First-principles data

compound  space group  case  method  theoretical band gap [eV]
Li₂₄Zr₆O₁₉(O₂)₅  Cm  start: r²SCAN  GW (G0W0@r2SCAN)  5.7
rhombohedral BiAlO₃  -  -  HSE06  4.1
NaMnP  R-3m  -  HSE06  1.3
Y3MgSn2  P21/m  -  r2SCAN  0.0
Li₂BeCl₄  Fd-3m  -  r2SCAN0  8.3
SrWBS5  P-1  -  r2SCAN  1.2
Be₇B₂C₃  P6₃mc  -  r2SCANh  0.8
Pt₈ReO₄(PO₄)(SO₄)₆  P-4  -  HSE06  2.0
ScAsSe₃  Pnma  NSP calculation  r2SCAN+rVV10  0.8
LiMg2BiTe  I212121  -  HSE06  1.8
Sr₃MnO₄  Pca2₁  -  HSE06  2.5
Be2SbO3F  R3  -  r2SCAN+rVV10  4.5
BiIr₂O₆  P-31m  -  HSE06  0.8
Mn₃FeGe₃  Cmcm  -  r2SCAN  0.0
BaMgZnP₂  Pnma  -  r2SCAN  1.1
AgTaSb2Te6  P3  -  r2SCAN+rVV10  0.0